First-principles data

* cubic ordered In0.25Al0.75As (space group P-43m, #215), bismuth replacing indium (Bi_In), ordered phase of the alloy: DD-RSH-CAM nearest-neighbour Bi–As distance, charge state +2 2.68 Å, off-center distance of the Bi dopant, charge state +2 0.00 Å